DFT results

## the reaction SiH3CH3* → SiH2CH3* + H* on Si-terminated C54-TiSi2(111) precovered with 15.4 F per nm², 1.36 nm² cell
harmonic transition-state theory on optB88-vdW//rev-vdW-DF2 results
remark: the same calculation in rev-vdW-DF2 missed its lab check on clean surfaces' barriers; the layer has a lower arrangement that the search missed; the surface itself rearranges; counts from the reactant's rearranged layer; the top may be too high, as its layer is in a higher form than the reactant's; may include a further rebuilding of the surface
log10 of the reaction probability per collision from the gas (300 °C, if the layer doesn't block it): -19.2

## anion fragmentation (WF5(NiPr2)⁻ → WF5 + NiPr2⁻, gas phase)
ωB97M-V//ωB97X-D3(BJ) results
remark: not checked against measurements
dissociation energy at 0 K: 4.87 eV

## a-In-Ga-O (cation ratio In:Ga = 2:1), O atom (neighbours Ga at 2.04 Å (which has 5 O), In at 2.07 Å (5 O), In at 2.24 Å (4 O), In at 2.27 Å (5 O); 2.57 Å from the defect) at an O vacancy holding one H (charge -1; as H on metal; the missing O was bonded to 4 In; nearest metals In at 2.1 Å, In at 2.2 Å, In at 2.3 Å, In at 2.4 Å and Ga at 2.7 Å)
r²SCAN results
remark: such values missed their lab check; a learned potential made the glass; it may ionize in a larger cell; metals trap two of the electrons, and in HSE06 such forms are almost never as stable as charge +1
quadrupole coupling C_Q of ¹⁷O: -2.32 MHz
field-gradient asymmetry η: 0.20

## wurtzite GaN (#186), Be_Ga–V_N pair, charge +2, atom: N with 1 Be at 1.69 Å and 3 Ga at 1.95 to 1.98 Å, 1.7 Å from the defect
PBEsol ΔSCF on r²SCAN geometries results
remark: such values missed their lab check
core-level N 1s binding-energy shift (relative to the perfect crystal): 0.42 eV

## h-BN (#194), point defect N_B, at the measured lattice, charge -1, spin 1/2, about Cs symmetry, nucleus: B with 3 N at 1.43 to 1.44 Å, 2.43 Å from the atom with the most spin, mean of 2 alike
HSE results
remark: a lower, rearranged state exists; in a test radical the isotropic part was over 25% off the all-electron value
isotropic ¹¹B hyperfine coupling a: 15.4 MHz
axial ¹¹B hyperfine coupling b (A∥ = a + 2b): 2.09 MHz

## rutile GeO2 (P42/mnm), Fe on Ge's site, net spin 3 μB at charge +1 and 2 μB at charge 0
r²SCAN results
remark: one charge would lose its carrier to a band; such energies were too low in their lab check
vertical emission energy if radiative (electron capture at charge +1): 2.00 eV
vertical photoionization energy (hole release from charge +1): 0.50 eV

## amorphous InGaZnO_x (In/Ga/Zn molar ratio 4/1/1), In atom (neighbours O at 2.02, 2.04, 2.16 and 2.38 Å; H at 1.78 Å; nearest metal Zn at 3.11 Å; 1.78 Å from the defect) at an O vacancy holding two H (charge 0; as two H on metals; the missing O was bonded to 3 In; nearest metals In at 2.1 Å, In at 2.2 Å, In at 2.2 Å, In at 3.0 Å and In at 3.4 Å)
LAK ΔSCF on r²SCAN geometries results
remark: not checked against measurements; a learned potential made the glass
core-level In 3d binding-energy shift (relative to its element's mean in the defect-free film): -0.14 eV

## Si46N32C26H28 model of a-SiCN:H at 21 at% H, reaction Si-C + H2 → Si-H + H-C of one molecule with one Si-C bond, scission of one 2.09 Å bond chosen for its low-lying transition state, with 2 N and 2 C around the attacked silicon and 1 H and 3 Si around the leaving carbon, whose other bonds lie 101°, 111° and 129° from it
r²SCAN on r²SCAN+rVV10 geometries results
remark: the same calculation in r2SCAN+rVV10 missed its lab check on reaction energies; the glass is a bond-switching model; this glass's gap and easiest reactions may be those of defects
reaction energy (from the free gas and the empty glass, negative if favourable): -0.48 eV

## monoclinic ZrO2, Cl_O–O_i pair, charge +1, at a 3-fold site of O, C1 symmetry, local vibrational mode: the only one, mainly a stretch of O-O
PBEsol at r²SCAN's lattice results
remark: its lab check passed, but had no case like this
harmonic wavenumber: 881 cm-1

## vapor-phase ligand redistribution WCl6 + Al(N(CH3)2)3 → W(N(CH3)2)Cl5 + Al(N(CH3)2)2Cl
r²SCAN-D4//ωB97X-D3(BJ) (ωB97X-V for some structures) results
remark: not checked against measurements
transition-state enthalpy at 298 K (relative to the separated reactants, singlet path, step 1 of 2): -21.9 kJ/mol

## alpha-cristobalite SiO2 (101) surface carrying 4.9 × 10¹⁴ single silanols/cm², band of the O-H stretch of weakly hydrogen-bonded OH bonded to Si (the 3rd highest in wavenumber of 3 such; one mode per cell) at the reacting site after the step O-H* + HfCp2Cl2 → O-Hf(C5H5)2Cl* + HCl, computational cell 1.6 nm² in area
r²SCAN+rVV10 results
remark: such values missed their lab check in r2SCAN+rVV10; the product may have lower forms; rough for a hydrogen-bonded group
anharmonic wavenumber (Morse estimate): 3466 cm-1

## a-In-Ga-O (cation ratio In:Ga = 1:2), O atom (neighbours Ga at 1.91 Å (which has 4 O), Ga at 1.95 Å (4 O), In at 2.15 Å (5 O); 1.7 Å from the defect) at an O vacancy (charge +2; the missing O was bonded to 1 In and 2 Ga; nearest metals Ga at 1.8 Å, In at 2.1 Å, Ga at 2.6 Å, Ga at 3.2 Å and In at 3.3 Å), broadening of 1 eV, energy axis shifted so the ZnO peak matches experiment
r²SCAN with a full core hole results
remark: not checked against measurements; a learned potential made the glass; includes a lasting rearrangement of the glass
peak cross-section of the O K-edge absorption (1st of 3 peaks): 1.30 Mb
peak cross-section of the O K-edge absorption (2nd of 3 peaks): 0.83 Mb
peak cross-section of the O K-edge absorption (3rd of 3 peaks): 0.46 Mb